Calculated properties

orthorhombic BaAuGa$_3$ (Cmcm); r²SCAN; interband part of Im ε(ω) at a photon energy of 0.5 eV: 44; interband part of Im ε(ω) at a photon energy of 0.75 eV: 36; interband part of Im ε(ω) at a photon energy of 1 eV: 34; interband part of Im ε(ω) at a photon energy of 1.25 eV: 32; interband part of Im ε(ω) at a photon energy of 1.5 eV: 23; interband part of Im ε(ω) at a photon energy of 2 eV: 16
orthorhombic Mg$_8$NiIn$_2$ (Immm); r²SCAN; interband part of Im ε(ω) at a photon energy of 3 eV: 10; interband part of Im ε(ω) at a photon energy of 5 eV: 1.8